Al$_{3}$Pd$_{2}$Sc (space group P6/mmm) by DFT (r2SCAN) → interband ε$_{2}$ averaged over 800–2500 nm 28
Au$_{4}$TiZr$_{3}$ (space group P4mm) by DFT (r2SCAN) → interband ε$_{2}$ averaged over 800–2500 nm 24
CuPd$_{8}$Sb$_{2}$ (space group Immm) by DFT (r2SCAN) → interband ε$_{2}$ averaged over 800–2500 nm 43
Al$_{2}$MoSc (space group Immm) by DFT (r2SCAN) → interband ε$_{2}$ averaged over 800–2500 nm 18
Ag$_{3}$La$_{4}$Si (space group P4/mmm) by DFT (r2SCAN) → interband ε$_{2}$ averaged over 800–2500 nm 35
ZnAg$_{2}$CuY$_{4}$ (space group R-3m) by DFT (r2SCAN) → interband ε$_{2}$ averaged over 800–2500 nm 29
Bi$_{4}$Sr$_{3}$ (space group Cmcm) by r2SCAN+rVV10 → interband ε$_{2}$ averaged over 800–2500 nm 17
Ni$_{2}$ScP$_{2}$ (space group I4/mmm) by DFT (r2SCAN) → interband ε$_{2}$ averaged over 800–2500 nm 31
Sc3Ga4 (space group I4/mmm) by DFT (r2SCAN) → interband ε$_{2}$ averaged over 800–2500 nm 22
Al$_{7}$AgBa$_{2}$ (space group P-4m2) by DFT (r2SCAN) → interband ε$_{2}$ averaged over 800–2500 nm 28
Ga$_{2}$WHf$_{2}$ (space group P4/mbm) by DFT (r2SCAN) → interband ε$_{2}$ averaged over 800–2500 nm 25
IrV$_{3}$Ta$_{2}$ (space group P6$_{3}$/mmc) by DFT (r2SCAN) → interband ε$_{2}$ averaged over 800–2500 nm 46